Simulation summary

Crystal & Space group & Functional & Remark & Result \\
\hline
praseodymium pentaphosphide (PrP$_{5}$) & P2$_{1}$/m, monoclinic & r²SCAN + spin-orbit coupling & The undoped crystal's own electrons and holes change the coefficient by 10 μV/K or more up to 10¹⁸ per cm³ at 300 K, up to 10²⁰ at 600 K and up to 10²⁰ at 900 K, and the second set's often at heavier doping and lower temperature too. Those values, of which some even have their sign reversed, hang on the gap, and on giving electrons and holes the same relaxation time. r2SCAN usually makes a gap too narrow. In the DFT code and without spin-orbit coupling, HSE06 gives these bands a gap of 0.53 eV & undoped Seebeck coefficient (third, 300 K) 77 μV/K; undoped Seebeck coefficient (third, 600 K) 39 μV/K; undoped Seebeck coefficient (third, 900 K) 14 μV/K \\
indium(III) telluride (In$_{2}$Te$_{3}$) & Cc, monoclinic & r²SCAN + spin-orbit coupling & The undoped crystal's own electrons and holes change the coefficient by 10 μV/K or more up to 10¹⁸ per cm³ at 900 K, and the second set's often at heavier doping and lower temperature too. Those values hang on the gap, and on giving electrons and holes the same relaxation time. r2SCAN usually makes a gap too narrow. HSE06 gives these bands a gap of 1.03 eV & undoped Seebeck coefficient (600 K) -358 μV/K; undoped Seebeck coefficient (900 K) -238 μV/K \\